- antifluorite Rh2P(111) on monoclinic GdNbO4(22-1): r2SCAN+rVV10 with HSE06 band edges (remark: this method failed a lab check: a barrier's change between two metals on one substrate; 4f levels left out) n-type Schottky barrier height 1.36 eV, p-type Schottky barrier height 3.82 eV
- monoclinic HgCdO2(11-1)/hexagonal BN(0001): r2SCAN+rVV10 with HSE06 band edges VBM of HgCdO2 relative to BN -0.245 eV, CBM of HgCdO2 relative to BN -3.91 eV
- Cmcm Sr2Ta2O7(010) on P4/nmm SrTiN2(001): r2SCAN+rVV10 with HSE06 band edges VBM of Sr2Ta2O7 relative to SrTiN2 -3.86 eV, CBM of Sr2Ta2O7 relative to SrTiN2 -1.42 eV
- orthorhombic CuTe(001) on rhombohedral CsICl2(01-12): r2SCAN+rVV10 with HSE06 band edges (remark: this method failed a lab check: a barrier's change between two metals on one substrate) n-type Schottky barrier height 1.18 eV, p-type Schottky barrier height 2.03 eV